Computed values

[GGA-PBE] TaNbC₂ (P-6m2): density of states within about 0.2 eV of the Fermi level = 0.851 states/eV per atom
[RPBE] Cr₃Mn₃Ir₂ (P-6m2): density of states within about 0.2 eV of the Fermi level = 1.188 states/eV per atom